formula  case  method  remark  ΔH_rxn(298 K) [eV]
reaction Rh(CH2CHCH2)3(g) + 9/2 N2H4(g) → Rh(s) + 6 HCN(g) + 15/2 H2(g) + 3/2 N2(g) + 3 CH4(g)  -  CCSD(T) with measured sublimation enthalpies  -  -1.24
reaction Ru(C6H6)(tmm)(g) + 4 CH3CH(CH3)OH(g) → Ru(s) + 4 CH3C(CH3)O(g) + 5 C2H4(g)  tmm: trimethylenemethane  ωB97M(2) with measured sublimation enthalpies  the same calculation in ωB97M-V missed its lab check  2.61
the reaction MoO2Br2(g) + 3 CH3CH(CH3)OH(g) → Mo(s) + 3 CH3C(CH3)O(g) + 2 HBr(g) + 2 H2O(g)  -  CCSD(T) with measured sublimation enthalpies  -  1.35
reaction Mo((CH3)3CN)2(N(CH3)2)2(g) + Si2H6(g) → MoSi2(s) + 2 CH3C(CH2)CH3(g) + 2 CH3NCH2(g) + 5 H2(g) + N2(g)  -  ωB97M-V with measured sublimation enthalpies and rev-vdW-DF2's formation energy of the solid  this method missed its lab check  -0.24
reaction Ir(EtCp)(chd)(g) + 69/2 H2O2(g) → Ir(s) + 13 CO2(g) + 43 H2O(g)  chd: 1,3-cyclohexadiene  ωB97M-V with measured sublimation enthalpies  this method missed its lab check  -112.66